| Compound | Symmetry | Case | Theory | Remark | Result |
|---|---|---|---|---|---|
| hydroxylated hexagonal La<sub>2</sub>O<sub>3</sub>(0001) (10.0 OH/nm²) | - | O atom (in C2H3O2; bonded to C, and to 2 La of the surface; accepting an H bond from O) of the adsorbed product of the step OH* + AcOH → OAc* + H2O, at a coverage of 0.83/nm² | HSE06 ΔSCF on r2SCAN+rVV10 geometries | not checked against measurements; one of several forms of this termination; the surface is metastable, as it has a lower form; the product may have lower forms; a little less sure, as it converged slowly | O 1s binding energy shift relative to O bonded to C in gas-phase AcOH -2.59 eV |
| 4H-SiC | P6<sub>3</sub>mc, no. 186 | O-H pair (O<sub>C</sub>–H<sub>i</sub>), 4H polytype, charge -1, on the C site with 4 Si at 1.89 Å, atom: O with 2 Si at 1.63 to 1.70 Å, part of the defect | PBEsol ΔSCF on r2SCAN geometries | such values missed their lab check | O 1s core-level binding energy shift relative to substitutional O on the C site in charge state +2 -3.33 eV |
| amorphous In-Ga-Zn oxide (In:Ga:Zn = 2:3:1) | - | O atom (neighbours Zn at 1.98 Å (which has 5 O), In at 2.14 Å (6 O), In at 2.22 Å (4 O), In at 2.35 Å (6 O); 3.53 Å from the defect) at an O vacancy (charge 0; the missing O was bonded to 1 In, 1 Ga and 1 Zn; nearest metals In at 1.8 Å, Ga at 2.0 Å, Zn at 2.2 Å, In at 3.3 Å and In at 3.5 Å) | LAK ΔSCF on r2SCAN geometries | not checked against measurements; a learned potential made the glass; includes a lasting rearrangement of the glass | O 1s core-level binding energy shift relative to the O average in the defect-free film -0.48 eV |
| bare alpha-Al<sub>2</sub>O<sub>3</sub> (0001) | - | O atom (bonded to W, and to Al of the surface) of intact adsorbed WOCl4, at a coverage of 0.73/nm² | r2SCAN ΔSCF on r2SCAN+rVV10 geometries | not checked against measurements; partly dissociated, with a bond stretched by over 18%; at best metastable, as a reacted form is lower; a bond of the surface opens; less sure, as electrons probably drifted into a level that the hole pulls down | O 1s binding energy shift relative to O bonded to W in gas-phase WOCl<sub>4</sub> -1.34 eV; final-state effect on the O 1s core-electron binding energy shift from O bonded to W in gaseous WOCl<sub>4</sub> -0.98 eV |